First-principles data

VFe2Pt3, (110) film, about 8 Å thick ({110} on the underlying tetragonal axes), with Mn for the outermost Fe by DFT (r2SCAN) (remark: doubtful) => net magnetic moment μ 1.39 Bohr magnetons per atom
hexagonal Ir3LuB2 (P6/mmm), Sc at the Lu position (ScLu), site fraction 1/6 by r2SCAN-L (remark: doubtful: it includes the strain energy of another functional's geometry) => energy of substitution 0.31 eV
triclinic MgGeF4 (P1), atomically thin sheet, 1-layer by rVV10 (remark: doubtful) => average electron effective mass 1.69 m_e
tetragonal CuSc2Mg2 (I4/mmm), neutral Mg interstitial (Mg_i), 25-atom host supercell, chemical potentials taken from the elemental phases by PET-MAD-S 1.6 (machine-learned potential) => E_f 1.98 eV
monoclinic calcium orthovanadate (Ca3V2O8) (C2/m), Te at the Ca position (Te_Ca) (site 2 of 2), site fraction 1/12 by r2SCAN+rVV10 => energy of substitution 7.89 eV
orthorhombic NiPt3Ca2Ge4 (C222), Pb at the Ge position (PbGe) (site 2 of 3), site fraction 1/12 by DFT-PBEsol => energy of substitution 1.27 eV
V13Pd3 (Amm2), neutral V vacancy (site 3 of 7), 32-atom cell by GAM => electronic density of states near the Fermi level (within about 0.4 eV) 1.192 states/eV per atom
hexagonal AlZr5Sb3 (P63/mcm), neutral antisite Zr on the Al sublattice (ZrAl), 36-atom host supercell, chemical potentials taken from the elemental phases by DFT (r2SCAN) => E_f 2.58 eV
cubic Mn7LaO12 (Im-3), Sn at the Mn position (SnMn) (4-fold site), site fraction 1/14 by DFT-PBEsol (remark: doubtful) => energy of substitution 1.33 eV
tetragonal Ni8Ti (1 0 0) (I4/mmm), 3.7 Å thick by DFT-PBEsol => net magnetic moment μ 0.47 Bohr magnetons per atom
In6AlGaPtO8 (F-43m) by DFT-PBEsol (remark: doubtful) => static relative permittivity 15.6
cubic Mg6Si2N (Fm-3m) by hybrid DFT (HSE06) (remark: doubtful: it includes the strain energy of another functional's geometry) => formation energy per atom -0.23 eV per atom